Computed values

Compound	Space group	Case	Method	Result
Ti3IrSi4	Pm	-	DFT-r2SCAN	density of states N(E) averaged over approximately EF ± 0.2 eV 0.487 states/eV per atom
MnRhCd2	Fm-3m	at a pressure of 1.5 GPa	DFT-PBE	density of states N(E) averaged over approximately EF ± 0.2 eV 0.640 states/eV per atom; mean Fermi velocity ⟨vF⟩ 4.547 10⁵ m/s; degree of spin polarisation around EF -28.63 %; maximum local spin moment 3.704 μ_B
ReSeTe	-	sheet	DFT (LDA)	density of states N(E) averaged over approximately EF ± 0.2 eV 1.133 states/eV per atom
TaSnSe4	P-3m1	-1.5% biaxial strain parallel to (0001)	PBE+D3(BJ)	density of states N(E) averaged over approximately EF ± 0.2 eV 0.315 states/eV per atom; energy relative to the unstrained structure 4.715 meV atom⁻¹; half-trace of the in-plane stress tensor (compression negative) -2.243 GPa